Computed values

Crystal  Case  Functional  Remark  Harmonic wavenumber (intensity-weighted mean) [cm-1]  Harmonic wavenumber with D in place of H [cm-1]
otherwise H-covered Si(110)  band of the antisymmetric deformation of SiH3 bonded to Si (2 modes per cell) at the reacting site after the step SiH4(g) → SiH3* + H* (at two bonded surface atoms (bare Si and bare Si)), 1.3 nm² cell  r2SCAN+rVV10  the product may have lower forms  936  671